{"compound": "wurtzite GaN with Sr on 4.17% of the cation sites and Zr on 4.17% of the cation sites", "system": "stress-free, one quasi-random Ga44Sr2Zr2N48 cell, uniform polarization reversal through the layered hexagonal structure", "method": "HSE06 on r²SCAN+rVV10 geometries", "theoretical E_gap (at the transition state) [eV]": 2.54}
{"compound": "rutile TiO2 with 1 Pb for Ti and 2 interstitial H in 16 formula units", "system": "lowest arrangement found, stress-free, space group P1", "method": "HSE06 on r²SCAN+rVV10 geometries", "remark": "not checked against measurements; the rutile cell can't hold a distortion that may lower it", "theoretical E_gap [eV]": 1.84}
{"compound": "antipolar orthorhombic (Pbca) Hf0.5Zr0.5O2 with Y on 12.5% of the cation sites and compensating vacancies on 3.12% of the O sites", "system": "clamped to the polar phase's (001) plane at 0% biaxial strain, in its own lowest orientation, one quasi-random Hf14Zr14Y4O62 cell", "method": "LDA", "remark": "not checked against measurements", "theoretical E_gap (counting any defect levels) [eV]": 3.73}
{"compound": "bilayer of MoSiGeN4 (N-Si-N-Mo-N-Ge-N from the bottom) in AbBcBbA BcCaCcB stacking", "system": "stacking listed bottom to top, anions in uppercase", "method": "LDA", "remark": "not checked against measurements", "theoretical E_gap [eV]": 0.92}